HSE06 hybrid DFT predicts that an iridium-on-gallium substitution (IrGa) in CuAu-ordered AlGaAs2 (P-4m2) (alloy with an ordered atomic arrangement) (remark: spin-orbit coupling matters here, and is left out; less sure for a partly filled d or f shell; a charge may not be stable) has a transition level above valence band (+2/+1) of 0.19 eV and a transition level below conduction band (+2/+1) of 1.66 eV.
PBEsol ΔSCF on r2SCAN+rVV10 geometries predicts that a surface O atom (bonded to H and Ta, and to Ti of the adsorbate; 1.1 Å below the adsorbate-free surface's top heavy atom) beside the adsorbed product of the step O-Ti(NMe2)3* + H2O → O-Ti(NMe2)2(OH)* + HNMe2 (earlier: Ti(NMe2)4 binds at O-H and loses NMe2 as HNMe2) on amorphous Ta2O5 with a surface OH density of 4.7 nm⁻² (0.79 nm⁻² coverage) (remark: its lab check passed, but had no case like this; one small patch, and a learned potential made the glass; the surface is metastable, as it has a lower form; the product may have lower forms) has a core-level O 1s binding energy (from the vacuum level of the adsorbate-free surface, calibrated to one measured line) of 536.34 eV and a core-level O 1s binding-energy shift (relative to the substrate's own line) of 1.00 eV.
r2SCAN+rVV10 predicts that a gain peak (mostly the bend of OH bonded to Hf and Si) in the infrared difference spectrum (after less before, reacting groups only, field normal to the surface, 20 cm-1 line width) of the step O-HfI3* + H2O → O-HfI2(OH)* + HI (earlier: HfI4 binds at O-H and loses I as HI) on (101) surface of α-cristobalite SiO2 with 4.9 Q³ silanols/nm² (supercell cross-section 1.6 nm²) (remark: not checked against measurements; the product may have lower forms) has an infrared intensity gained (per cell, as that of one line of the same height) of 83 km/mol.
PBEsol at r2SCAN's lattice predicts that a silicon-on-aluminum substitution neighboring a nitrogen-on-oxygen substitution (SiAl–NO) in rhombohedral perovskite lanthanum aluminum oxide (charge +4, C1 symmetry, local vibrational mode: the 2nd highest of 5 found about its light atoms) (remark: its lab check passed, but had no case like this) has a harmonic wavenumber of 1000 cm-1.
ωB97M-V/SMD//B3LYP-D4 gives the intermediate in the aqueous oxidation of the Ge-Ge bond of GeH2(OH)-GeH3 (a cluster model of germanium) by H2O2 with HF (3 further explicit waters, etchant at 1 mol/L, its parts already together, multistep oxidation; at this point: adduct) a Ge-Ge Wiberg bond order (bond to the leaving group) of 0.97, an intrinsic atomic orbital charge on the central Ge of 0.64 e and an intrinsic atomic orbital charge on the leaving Ge of 0.27 e.
r2SCAN meta-GGA gives hydrogen in an interstitial position neighboring a tellurium-on-phosphorus substitution (H_i–Te_P) in zinc-blende gallium(III) phosphide (charge 0, C3v symmetry, local vibrational mode: the highest of 2, mainly a stretch of Ga-H) (remark: the cell may be too small) an isotope shift of the harmonic wavenumber (D in place of the defect's H) of -485.8 cm-1 and a harmonic H/D wavenumber ratio (D in place of the defect's H) of 1.407.
PBEsol on r2SCAN geometries gives Os migration by the vacancy mechanism in IrAl (Pm-3m) (on Ir's site, paired with a vacancy of Ir) (remark: not checked against measurements; an upper bound; activation energies built on it missed their lab check) a migration barrier (in all three dimensions) of 5.66 eV and a top of the highest hop in which the guest moves (above the lowest guest-vacancy pair) of 5.03 eV.
DFT (PBEsol) gives randomly distributed substitutional Co on Si sites in cobalt disilicide (CoSi2) (Fm-3m) (defect site fraction 2.9/100 overall, 4% on Si sites, spin-polarized with FM initial guess) a density of states at the Fermi level of 0.40 states/(eV atom).
r2SCAN+rVV10 gives the etch step (*N)2Si(OH)2 + H2O(g) → (*N)Si(OH)3 + *NH (H2O breaking the Si-N back bond; once the site has reacted with 1 H2O) on amorphous Si3N4 slab bearing 4.3 NH2 and 4.3 NH per square nanometer of surface (reacting Si: initial d(Si-O) = 1.65, 1.66 Å, d(Si-N) = 1.74, 1.74 Å, 1.74 Å bond broken, 1.16 nm² supercell) (remark: one patch of a glass that a learned potential made; one site of one small amorphous model; the surface is metastable, as it has a lower form) a highest occupied level of the slab (before the step, relative to vacuum) of -4.54 eV and a lowest unoccupied level of the slab (before the step, relative to vacuum) of -0.81 eV.
DFT (PBEsol) gives the band of the symmetric C-H stretch of CH3 bonded to three Ru (one mode per cell) at the reacting site after the step AlMe2(OiPr) → AlMe(OiPr)* + Me* on clean Ru(0001) surface (supercell cross-section 1.0 nm²) (remark: such values missed their lab check in r2SCAN+rVV10; the product may have lower forms) a harmonic wavenumber of 2628 cm-1.
HSE06 hybrid DFT gives a dangling bond on a Ge atom bonded to three O, with H added, near the interface of GeO2 on Ge(001) (z = 3.6 Å into amorphous GeO2, with z = 0 at interface 2) (remark: one site in one model; a lower structure may be missing; not checked against measurements) a binding energy (positive if bound) relative to a free H atom (Fermi level at the VBM of Ge) of 3.51 eV and a binding energy (positive if bound) relative to a free H atom (Fermi level at the CBM of Ge) of 3.49 eV.
r2SCAN+rVV10 predicts that HBr adsorbed on bare tetragonal SrTiO3(001), TiO2-ended (coverage 0.83 per nm², intact) (remark: the real surface's reconstruction is left out; at best metastable, as a reacted form is lower in r2SCAN+rVV10) has a shortest bond from adsorbate Br to surface Ti of 2.88 Å and a largest change in Br-H bond length on adsorption of 0.006 Å.
r2SCAN meta-GGA gives an O atom (neighbours Ga at 1.85 Å (which has 4 O), Ga at 1.87 Å (4 O), In at 2.28 Å (6 O); 2.49 Å from the defect) at an O vacancy (charge 0; the missing O was bonded to 2 Ga and 1 Zn; nearest metals Ga at 1.6 Å, Zn at 1.7 Å, Ga at 2.2 Å, Ga at 2.6 Å and In at 3.3 Å) in amorphous InGaZnO_x (In/Ga/Zn molar ratio 1/4/1) (remark: such values missed their lab check; a learned potential made the glass; the sign means little, as η is near 1) a quadrupole coupling C_Q of ¹⁷O of 3.83 MHz and a field-gradient asymmetry η of 0.91.
rev-vdW-DF2 gives SiH3CH3(a) → SiH2CH3(a) + H(a) on Si-terminated t-WSi2(112) predosed to a coverage of 6.4 Br atoms/nm² (cell cross-section 1.24 nm^2) (remark: this method missed its lab check on clean surfaces' barriers; the layer has a lower arrangement that the search missed; the surface itself rearranges) an energy of the transition state relative to the gas-phase reactant of 0.53 eV.
ωB97X-D3(BJ) gives gaseous Nb(NH2)F4 a dipole moment of 2.49 D.
PBEsol on rescaled r2SCAN geometries predicts that a freestanding (101) thin film (t = 0.36 nm) of Al3Ru2 (I4/mmm) ([1-1-1] transport at 300 K, 6-atomic-layer slab with two Al-terminated surfaces, each cleaved 0.58 Å above the underlying Al layer) (remark: not checked against measurements; partly reconstructed from the ideal cut) has a ballistic conductance per width of 1.66 G₀/nm, a ballistic conductance per cross-sectional area of 0.358 ×10¹⁵ S/m², a ratio to the bulk's ballistic conductance per area of 1.08 and a ratio to the bulk's conductivity (at the same constant relaxation time) of 0.742.
HSE06 on r2SCAN geometries predicts that an O atom (bonded to 2 Ga and 2 Zn; 3.75 Å from the defect) at an O vacancy with one H 2.4 Å away (charge -1; as H on metal; the missing O was bonded to 3 Ga; the metals nearest to the vacant site are Ga at 1.5 Å, Ga at 1.7 Å, Ga at 2.1 Å, Ga at 3.1 Å and Zn at 3.4 Å) in amorphous Ga-Zn oxide (Ga:Zn = 5:1) (remark: such values missed their lab check; a learned potential made the glass; metals trap two of the electrons; the sign means little, as η is near 1) has a quadrupole coupling C_Q of ¹⁷O of -2.94 MHz.
binary-encounter-Bethe (BEB) theory on G0W0 levels//ωB97X-D3(BJ) predicts that gaseous Zr(OMe)4(OMe2) (name: (dimethyl ether)tetramethoxozirconium) (remark: not checked against measurements) has a peak total electron-impact ionization cross section of 33.2 Å² and an electron energy at the peak of the ionization cross section of 80 eV.
DD-PBE0 on r2SCAN geometries gives amorphous LaAlO3 with one added Ir atom (charge state +3, EF at midgap, averaged over the lowest-energy site of each cell) (remark: not checked against measurements; a learned potential made the glass) a solution energy (against a free Ir atom) of -3.14 eV.
r2SCAN meta-GGA predicts that an O atom (bonded to 2 In and 1 Ga; 2.80 Å from the defect) at an O vacancy (charge +2; the missing O was bonded to 2 In and 2 Ga; nearest metals Ga at 1.7 Å, Ga at 2.2 Å, In at 2.5 Å, In at 2.9 Å and Ga at 3.1 Å) in amorphous In-Ga oxide (In:Ga = 1:5) (remark: such values missed their lab check; a learned potential made the glass; includes a lasting rearrangement of the glass) has a quadrupole coupling C_Q of ¹⁷O of 4.54 MHz and a field-gradient asymmetry η of 0.88.
r2SCAN+rVV10 predicts that tetragonal (P42/nmc) Hf0.5Zr0.5O2 co-doped with 12.5 at.% Al and 6.25 at.% Mo (cation basis) (fully relaxed Hf13Zr13Al4Mo2O64 supercell, one special quasi-random structure) (remark: the tetragonal cell is distorted, and is tetragonal only on average) has an effective coordination number of Mo of 4.9, a mean bond length of Mo of 1.871 Å, an effective coordination number of O of 2.9 and a mean bond length of O of 2.055 Å.
r2SCAN on HSE06 geometries predicts that Na on Al's site in wurtzite AlN (P63mc) (charge +1, spin 3/2, about C3v symmetry) has a net spin on all the Al atoms of -0.01 electrons, a net spin on all the N atoms of 2.94 electrons and a net spin on all the Na atoms of 0.08 electrons.
rev-vdW-DF2 gives an ordered monolayer of the carboxylic acid C7HF5O2 (R-COOH → RCOO* + ½ H2, R = pentafluorophenyl) on bare Al(111) (4.15 molecules per nm², 2 per cell) (remark: this kind of calculation missed its lab check; such changes were mostly too negative; a thicker slab binds a little more weakly) a change in work function on coating of 0.23 eV.
PBEsol on HSE06 geometries gives copper in an interstitial position neighboring a barium-on-hafnium substitution (Cu_i–Ba_Hf) in m-hafnium dioxide (charge 0, spin 1/2, about C1 symmetry, nucleus: Ba with 7 O at 2.35 to 2.62 Å, part of the defect, 3.13 Å from the atom with the most spin) a net spin on the atom (in its Voronoi cell) of -0.001 electrons.